First-principles data

When the Sc–O complex (Sc_Si–O_i) in 4H-SiC (space group P6_3mc) (4H polytype, charge +1, spin 1, on the quasi-cubic site of Si, about C1 symmetry, nucleus: Si with 4 C at 1.83 to 1.88 Å, 1.83 Å from the atom with the most spin, mean of 2 alike) is calculated with PBEsol on HSE06 geometries (remark: the ground state is unsure; the isotropic part lacks core polarization), the ²⁹Si a_iso is 7.73 MHz and the ²⁹Si anisotropic hyperfine parameter b (with A∥ = a + 2b) is -0.01 MHz.